* Cd2Sn3ZnO6 (space group P4mm): r2SCANh theoretical band-gap energy 1.5 eV
* Co<sub>5</sub>Al<sub>4</sub>Ge (cobalt aluminum germanide) (space group No. 123): PBEsol+SOC net magnetic moment μ 0.1 μB per atom
* CrRhF<sub>6</sub> (chromium rhodium fluoride) (space group No. 163), same cell size and shape as CuRhF<sub>6</sub>: PBEsol+DMFT largest long-lived d-shell local moment in the paramagnetic state 2.940 Bohr magnetons, largest instantaneous d-shell magnetic moment 3.027 Bohr magnetons
* Y3AlO6 (space group R3): DFT (PBEsol) a-axis lattice constant 5.520 angstrom, lattice parameter c 14.17 angstrom, theoretical density 5.191 g/cm3, mean nearest-neighbor separation 2.031 angstrom, smallest first-neighbour distance of aluminum 1.938 angstrom, first-shell Al bond distance (max.) 1.981 angstrom
* wurtzite InN (space group P63mc), +1.5% shear strain between [11-20] and [1-100]: MACE-MPA-0 (machine-learned potential) ΔE vs. the undeformed cell 0.576 meV per atom, τ<sub>shear</sub> 0.761 GPa
* Pb<sub>4</sub>CdTe<sub>5</sub> (lead cadmium telluride) (space group No. 12): r2SCAN meta-GGA volume per atom 33 Å3/atom
* intermetallic Co<sub>4</sub>PdNi (space group No. 38): SOGGA N(E) within ~0.2 eV of E<sub>F</sub> 0.922 states/eV per atom, spin polarization near E<sub>F</sub> -67.83 %, maximum site-projected spin moment 1.754 Bohr magnetons
* C10H10Ru (space group Pnma): rVV10 m<sub>e</sub>* 1.30 mₑ